Calculated properties

## triclinic MgGa₂SeSTe₂ (P1, #1)
MACE-MPA-0 (machine-learned potential) results
ΔE_f: -0.67 eV atom⁻¹

## Sr2Zr3O8 (C2/m), (110) surface, 11.2 Å film
r²SCAN+D3(BJ) results
surface energy per unit area: 1.22 J/m2

## (110) tetragonal MoIr₂Al surface (P4/mmm, #123), 8.0 Å film
rev-vdW-DF2 results
remark: doubtful: it includes the strain energy of another functional's geometry
surface energy per unit area: 3.06 J/m2

## La2PdZn (P21/m), (110) surface, 10.6 Å film
BLYP results
vacuum work function: 3.47 eV

## (101̄0) rhombohedral Mg₅Bi surface (R32, #155), 6.4 Å film
HSE06 results
remark: doubtful
vacuum work function: 3.42 eV

## (101̄0) rhombohedral CaTaN₂ surface (R3̄m, #166), 9.1 Å film
HSE06 results
calculated E_g: 0.00 eV

## (112̄0) trigonal Y₂Cu₆Al surface (P3̄m1, #164), 10.7 Å film
PBEsol results
surface energy per unit area: 1.57 J/m2

## orthorhombic MgPd₂Au₅ (Pbam, #55), neutral Mg-on-Pd antisite, 32-atom cell, from the pure elements
PBEsol results
energy of formation: -0.75 eV